Calculated properties

crystal; space group; system; theory; remark; result
Pt3Ag7; Pmm2; (110) surface, 9.2 Å film; r2SCAN; -; "nearest-neighbor distance averaged over all atoms 2.782 Å; slab thickness between the outermost nuclei 7.165 Å; minimum distance between any two atoms 2.668 Å"
RuPtNi₂Al₂; #99; (110) facet, d_slab = 9.9 Å; r2SCAN; -; "nearest-neighbor distance averaged over all atoms 2.449 Å; slab thickness between the outermost nuclei 8.358 Å; minimum distance between any two atoms 2.308 Å"
Cr₂GaC; #160; (112̄0) facet, d_slab = 4.2 Å; PBEsol; -; "nearest-neighbor distance averaged over all atoms 2.030 Å; slab thickness between the outermost nuclei 2.882 Å; minimum distance between any two atoms 1.849 Å"
Cu₃Sn; #221; (111) facet, d_slab = 8.8 Å; r2SCAN; -; "nearest-neighbor distance averaged over all atoms 2.607 Å; slab thickness between the outermost nuclei 7.244 Å; minimum distance between any two atoms 2.553 Å"
LaZnNiGe₂; #119; (100) facet, d_slab = 4.1 Å; r2SCAN; -; "nearest-neighbor distance averaged over all atoms 2.525 Å; slab thickness between the outermost nuclei 2.951 Å; minimum distance between any two atoms 2.366 Å"
Sc4Pt2AgZn; R-3m; (11-20) surface, 7.0 Å film; r2SCAN; -; "nearest-neighbor distance averaged over all atoms 2.778 Å; slab thickness between the outermost nuclei 4.808 Å; minimum distance between any two atoms 2.640 Å"
Cd₂ZnS₃; #186; (101̄0) facet, d_slab = 3.5 Å; HSE06; -; "nearest-neighbor distance averaged over all atoms 2.363 Å; slab thickness between the outermost nuclei 1.930 Å; minimum distance between any two atoms 2.254 Å"
CrAl; P4/nmm; (101) surface, 10.6 Å film; r2SCAN; -; "nearest-neighbor distance averaged over all atoms 2.422 Å; slab thickness between the outermost nuclei 9.306 Å; minimum distance between any two atoms 2.201 Å"
BeZnSe₂; -; (010)-oriented film, ~8 Å thick ({110} of the parent cubic lattice), outermost Se replaced by Te; PBEsol; -; "nearest-neighbor distance averaged over all atoms 2.331 Å; geometric thickness (center to center of the outermost atoms) 6.433 Å; substituent–host NN distance in the slab 2.430 Å"
Cs₄RhO₄; #12; (010) facet, d_slab = 9.9 Å; r2SCAN; -; "nearest-neighbor distance averaged over all atoms 2.318 Å; slab thickness between the outermost nuclei 9.126 Å; minimum distance between any two atoms 1.866 Å"
trigonal Li₂ZrF₆; -; (101̄1) facet, d_slab = 12.6 Å; HSE06; -; "nearest-neighbor distance averaged over all atoms 1.941 Å; slab thickness between the outermost nuclei 13.21 Å; minimum distance between any two atoms 1.827 Å"
YBr3; R-3; sheet, 4 layers; r²SCAN+D3(BJ); -; "nearest-neighbor distance averaged over all atoms 2.796 Å; geometric thickness (center to center of the outermost atoms) 22.23 Å; average interlayer distance d 6.345 Å"
SrLa₄Ag₅; -; (110)-oriented film, thickness ≈ 8 Å, Zn substituted for the outermost Ag; PBEsol; -; "nearest-neighbor distance averaged over all atoms 3.162 Å; geometric thickness (center to center of the outermost atoms) 5.575 Å; substituent–host NN distance in the slab 3.046 Å"
Fe₄Pd₂Pt₃; #42; -; r2SCAN; doubtful: the cells may differ in a second way, such as a distortion that only some of them made, so their differences needn't come from the stated change; "nearest-neighbor distance averaged over all atoms 2.662 Å; lattice parameter a 3.870 Å; lattice parameter b 11.75 Å; unit-cell parameter c 11.15 Å; average distance between Pd and its 12 nearest neighbours 2.712 Å; average distance between Pt and its 12 nearest neighbours 2.715 Å"
ScPt₂In; -; (110)-oriented film, thickness ≈ 9 Å, Ga substituted for the outermost In; PBEsol; -; "nearest-neighbor distance averaged over all atoms 2.684 Å; geometric thickness (center to center of the outermost atoms) 6.851 Å; substituent–host NN distance in the slab 2.690 Å"
KNa₂; #194; (101̄0) facet, d_slab = 12.7 Å; r2SCAN; -; "nearest-neighbor distance averaged over all atoms 3.908 Å; slab thickness between the outermost nuclei 10.75 Å; minimum distance between any two atoms 3.658 Å"
Mo4BSi; P4/mcc; (101) surface, 7.4 Å film; r2SCAN; -; "nearest-neighbor distance averaged over all atoms 2.318 Å; slab thickness between the outermost nuclei 6.160 Å; minimum distance between any two atoms 2.002 Å"
B2NP; P-4m2; (100) surface, 7.2 Å film; r2SCAN; -; "nearest-neighbor distance averaged over all atoms 1.689 Å; slab thickness between the outermost nuclei 6.487 Å; minimum distance between any two atoms 1.514 Å"
Sb₂SSeTe; #12; 2D sheet, 3-layer-thick film; r²SCAN+D3(BJ); -; "nearest-neighbor distance averaged over all atoms 2.825 Å; geometric thickness (center to center of the outermost atoms) 26.71 Å; average interlayer distance d 9.854 Å"
Cd₃Hg₂STe₄; #160; (112̄0) facet, d_slab = 4.5 Å; HSE06; -; "nearest-neighbor distance averaged over all atoms 2.672 Å; slab thickness between the outermost nuclei 2.956 Å; minimum distance between any two atoms 2.465 Å"
PtSbSe; #31; (110) facet, d_slab = 9.6 Å; r2SCAN; -; "nearest-neighbor distance averaged over all atoms 2.582 Å; slab thickness between the outermost nuclei 7.928 Å; minimum distance between any two atoms 2.546 Å"
LaSnSbO₆; #149; (112̄0) facet, d_slab = 10.7 Å; r2SCAN; -; "nearest-neighbor distance averaged over all atoms 2.015 Å; slab thickness between the outermost nuclei 9.803 Å; minimum distance between any two atoms 1.891 Å"
Ru₂Co₃; -; (001)-oriented film, ~13 Å thick ({110} of the parent cubic lattice), outermost Ru replaced by Cu; PBEsol; -; "nearest-neighbor distance averaged over all atoms 2.381 Å; geometric thickness (center to center of the outermost atoms) 11.06 Å; substituent–host NN distance in the slab 2.388 Å"
Pt₂Au; #139; (110) facet, d_slab = 5.9 Å; r2SCAN; -; "nearest-neighbor distance averaged over all atoms 2.760 Å; slab thickness between the outermost nuclei 4.305 Å; minimum distance between any two atoms 2.721 Å"
TiPo; #194; (101̄0) facet, d_slab = 9.7 Å; r2SCAN; -; "nearest-neighbor distance averaged over all atoms 2.759 Å; slab thickness between the outermost nuclei 8.586 Å; minimum distance between any two atoms 2.678 Å"
In₃GaTe₂Se₂; #6; 2D sheet, 1 ML; HSE06+D3; -; "nearest-neighbor distance averaged over all atoms 2.645 Å; geometric thickness (center to center of the outermost atoms) 5.567 Å; lattice parameter a 4.103 Å; lattice parameter b 7.111 Å"
KIrS2; P-3m1; (11-20) surface, 14.7 Å film; HSE06; -; "nearest-neighbor distance averaged over all atoms 2.528 Å; slab thickness between the outermost nuclei 14.23 Å; minimum distance between any two atoms 2.243 Å"
PbSnTe₂; #166; (112̄0) facet, d_slab = 4.5 Å; r2SCAN; -; "nearest-neighbor distance averaged over all atoms 2.987 Å; slab thickness between the outermost nuclei 2.341 Å; minimum distance between any two atoms 2.947 Å"
Cd4ZnSTe4; R3m; (11-20) surface, 8.9 Å film; HSE06; -; "nearest-neighbor distance averaged over all atoms 2.653 Å; slab thickness between the outermost nuclei 7.547 Å; minimum distance between any two atoms 2.478 Å"
ilmenite-type ZnSiO3; R-3; (11-20) surface, 4.8 Å film; HSE06; -; "nearest-neighbor distance averaged over all atoms 1.756 Å; slab thickness between the outermost nuclei 4.172 Å; minimum distance between any two atoms 1.680 Å"
Ca₂LuSbO₆; #148; (112̄0) facet, d_slab = 8.6 Å; HSE06; -; "nearest-neighbor distance averaged over all atoms 2.039 Å; slab thickness between the outermost nuclei 7.461 Å; minimum distance between any two atoms 1.896 Å"
K₂TcCl₆; -; (111)-oriented film, thickness ≈ 11 Å, Cs substituted for the outermost K; PBEsol; -; "nearest-neighbor distance averaged over all atoms 2.562 Å; geometric thickness (center to center of the outermost atoms) 8.597 Å; substituent–host NN distance in the slab 3.403 Å"